First-principles data

HISS run on MgLa2Y in I-4m2 (remark: doubtful: the average over energy may be far from the value at the Fermi level itself, and can even change the other way) finished: density of states within about 0.2 eV of the Fermi level = 1.266 states/eV per atom
DFT-r2SCAN run on Al3Ge in Pm-3m finished: density of states within about 0.2 eV of the Fermi level = 0.417 states/eV per atom, Drude plasma energy (mean over directions) = 12.44 eV, resistivity times mean free path, ρλ (mean over directions) = 5.125 10⁻¹⁶ Ω m²
DFT-HSE06 run on Ag2AuIn in F-43m finished: density of states within about 0.2 eV of the Fermi level = 0.230 states/eV per atom
DFT-HSE06 run on CoPt2Sn in P4/mmm (remark: not the ground state; doubtful: the run may have ended in a false, metastable or unconverged electronic or spin state) finished: density of states within about 0.2 eV of the Fermi level = 0.226 states/eV per atom, spin polarisation near the Fermi level = 12.51 %, largest spin moment on one atom = 1.965 μB